Y2STeSe [Cm] by rev-vdW-DF2 -> formation energy from the elements -1.79 eV per atom
Ra<sub>2</sub>TeH<sub>2</sub> [#139] by r2SCAN -> formation energy from the elements -1.13 eV per atom
PbZrO<sub>3</sub> (lead zirconium oxide) [#14] by r2SCAN+rVV10 -> formation energy from the elements -2.74 eV per atom
MgAl2O4 spinel [Fd-3m] by PBEsol -> formation energy from the elements -3.10 eV per atom; vs measured: formation enthalpy = -549.5 kcal/mol, or -3.404 eV/atom (spinel, 298.15 K, activity-corrected Al-Mg melt equilibrium)
CoRu<sub>3</sub>Cu<sub>2</sub>Al<sub>6</sub> [#107] by PBEsol -> formation energy from the elements -0.54 eV per atom
CaAgGe<sub>2</sub> [#11] by vdW-DF2 (remark: doubtful: it includes the strain energy of another functional's geometry) -> formation energy from the elements -0.24 eV per atom
Ba<sub>2</sub>SrAg<sub>6</sub> [#191] by SCAN (remark: doubtful: it includes the strain energy of another functional's geometry) -> formation energy from the elements -0.30 eV per atom
ordered Sc<sub>0.6</sub>Ga<sub>0.2</sub>Al<sub>0.2</sub>N [#44] by SCAN+rVV10 (remark: doubtful: it includes the strain energy of another functional's geometry) -> formation energy from the elements -1.62 eV per atom
Ca<sub>3</sub>N<sub>2</sub> (calcium nitride) [#164] by PBEsol+D3(BJ) (remark: doubtful: it includes the strain energy of another functional's geometry) -> formation energy from the elements -0.96 eV per atom; vs measured: Ca3N2 (Ia-3): formation enthalpy = -103.2 kcal/mol, or -0.895 eV/atom
BaAuIn<sub>2</sub>Si [#107] by PBEsol -> formation energy from the elements -0.50 eV per atom
FrSnAs [#186] by HSE06 (remark: doubtful: it includes the strain energy of another functional's geometry) -> formation energy from the elements -0.35 eV per atom
ordered RaI<sub>0.5</sub>Br<sub>3.5</sub> [#1] by MS2 (remark: doubtful: it includes the strain energy of another functional's geometry) -> formation energy from the elements -1.48 eV per atom
ordered Al<sub>0.125</sub>Ga<sub>0.875</sub>B<sub>2</sub> [#191] by HSE06 (remark: doubtful: it includes the strain energy of another functional's geometry) -> formation energy from the elements 0.34 eV per atom
HfZr<sub>3</sub>VN<sub>5</sub> [#107] by PBEsol (remark: not the ground state) -> formation energy from the elements -1.71 eV per atom
PtZn<sub>7</sub>Ag [#42] by r2SCAN+D3(BJ)+SOC (remark: doubtful: it includes the strain energy of another functional's geometry) -> formation energy from the elements -0.15 eV per atom
PtCu<sub>2</sub> [#164] by r2SCAN+D3(BJ)-ATM+SOC -> formation energy from the elements -0.08 eV per atom
ordered MgS<sub>0.5</sub>Te<sub>0.5</sub> [#160] by HSE06 -> formation energy from the elements -1.24 eV per atom
ordered Hf<sub>0.5</sub>Zr<sub>0.5</sub>S<sub>2</sub> [#15], free-standing 2D crystal, 1 layer by rVV10 -> formation energy from the elements -1.61 eV per atom
ordered Ba<sub>2</sub>Zn<sub>0.5</sub>Hg<sub>0.5</sub>As<sub>0.5</sub>P<sub>1.5</sub> [#1] by SevenNet-0 (machine-learned potential) -> formation energy from the elements -0.90 eV per atom
SnSb3Te6 [Cm], sheet, 1 layer by r2SCAN+SOC (remark: doubtful: it includes the strain energy of another functional's geometry) -> formation energy from the elements -0.11 eV per atom
Bi<sub>4</sub>Sb<sub>2</sub>Se<sub>4</sub>Te<sub>5</sub> [#8] by r2SCAN+D3(BJ) -> formation energy from the elements -0.27 eV per atom
LiYbPb [#187] by r2SCAN (remark: doubtful) -> formation energy from the elements -0.60 eV per atom
ordered LaCu<sub>4</sub>Al<sub>0.5</sub>In<sub>0.5</sub> [#71] by BEEF-vdW (remark: doubtful: it includes the strain energy of another functional's geometry) -> formation energy from the elements -0.23 eV per atom
V<sub>2</sub>Mo<sub>5</sub> [#12] by HSE06 (remark: doubtful: it includes the strain energy of another functional's geometry) -> formation energy from the elements -0.13 eV per atom
SrZnO2 [P3121] by LDA -> formation energy from the elements -2.50 eV per atom
Hf<sub>2</sub>Ti<sub>2</sub>VN<sub>5</sub> [#166] by HSE06 (remark: doubtful: it includes the strain energy of another functional's geometry) -> formation energy from the elements -1.59 eV per atom
ordered Cs<sub>0.25</sub>Rb<sub>0.75</sub>SrSb [#107] by PET-OMAD-S (machine-learned potential) -> formation energy from the elements -0.78 eV per atom
PtSeS [#10] by TM (remark: doubtful: it includes the strain energy of another functional's geometry) -> formation energy from the elements -0.37 eV per atom
Y3GeC [Cmcm] by r2SCAN -> formation energy from the elements -0.71 eV per atom
ordered CsAl<sub>0.5</sub>Ga<sub>0.5</sub>C<sub>2</sub>O<sub>6</sub> [#2] by OFR2 (remark: doubtful: it includes the strain energy of another functional's geometry) -> formation energy from the elements -1.78 eV per atom
ordered Ba<sub>0.5</sub>Sr<sub>0.5</sub>LaNSe [#7] by PET-OMat-S (machine-learned potential) -> formation energy from the elements -1.61 eV per atom
CaMg<sub>4</sub>Au<sub>2</sub> [#136] by vdW-DF-cx (remark: doubtful: it includes the strain energy of another functional's geometry) -> formation energy from the elements -0.49 eV per atom